DFT results

ScAu2In (Fm-3m, #225) | r2SCAN | density: 12.02 g/cm³ | energy above competing phases: 17 meV/atom | cohesive energy: 4.00 eV/atom | states at Fermi level: 0.43 per eV per atom
La3Al2Sn2 (Immm, #71) | r2SCAN+rVV10 | density: 5.82 g/cm³ | energy above competing phases: 1 meV/atom | cohesive energy: 4.65 eV/atom | states at Fermi level: 0.40 per eV per atom
LaPd2Si (Pnma, #62) | r2SCAN | density: 8.18 g/cm³ | energy above competing phases: 19 meV/atom | states at Fermi level: 0.40 per eV per atom
Zr3AlN (Cmcm, #63) | r2SCAN | density: 5.97 g/cm³ | energy above competing phases: -44 meV/atom | cohesive energy: 6.18 eV/atom | states at Fermi level: 0.51 per eV per atom
BaSn2P2 (R-3m, #166) | r2SCAN | density: 5.20 g/cm³ | energy above competing phases: 25 meV/atom | cohesive energy: 3.65 eV/atom
Al10Si2O19 (Pm) | r2SCAN+rVV10 | density: 3.04 g/cm³ | energy above competing phases: 97 meV/atom | cohesive energy: 6.48 eV/atom; vs experimental value: Al5SiO9.5 (alloy, mullite, Pbam): density = 3.1 g/cm³ (single crystal, 298 K)
TlAsO2 (Cc) | r2SCAN+rVV10 | density: 7.05 g/cm³ | energy above competing phases: -11 meV/atom | cohesive energy: 3.95 eV/atom
Sc2SBr2 (P3m1, #156) | rev-vdW-DF2 | density: 3.98 g/cm³ | energy above competing phases: 454 meV/atom | states at Fermi level: 0.52 per eV per atom
PdP3 (Im-3) | r2SCAN | density: 4.84 g/cm³ | energy above competing phases: 81 meV/atom | cohesive energy: 3.86 eV/atom | states at Fermi level: 0.48 per eV per atom; vs experimental value: density = 5.787 g/cm³ (x-ray)
Zr3Te (I-4, #82) | r2SCAN | density: 7.25 g/cm³ | energy above competing phases: -20 meV/atom | cohesive energy: 5.40 eV/atom | states at Fermi level: 0.70 per eV per atom
HoRhGe (Pnma, #62) | r2SCAN | density: 10.26 g/cm³ | energy above competing phases: -31 meV/atom | states at Fermi level: 0.39 per eV per atom
NiAs-type TiAs | r2SCAN+rVV10 | density: 5.84 g/cm³ | energy above competing phases: 11 meV/atom | cohesive energy: 5.06 eV/atom | states at Fermi level: 0.79 per eV per atom
PrY3Zn2 (P4/mmm, #123) | r2SCAN | density: 5.57 g/cm³ | energy above competing phases: 14 meV/atom | states at Fermi level: 0.83 per eV per atom
L-LiTa3O8 | r2SCAN | density: 8.20 g/cm³ | energy above competing phases: -11 meV/atom | cohesive energy: 7.06 eV/atom
Os3Te8 (R-3) | r2SCAN+rVV10 | density: 9.77 g/cm³ | energy above competing phases: 86 meV/atom | cohesive energy: 4.20 eV/atom | states at Fermi level: 0.51 per eV per atom
AgBiP2S6 (P-1, #2) | r2SCAN+rVV10 | density: 4.33 g/cm³ | energy above competing phases: -11 meV/atom | cohesive energy: 3.48 eV/atom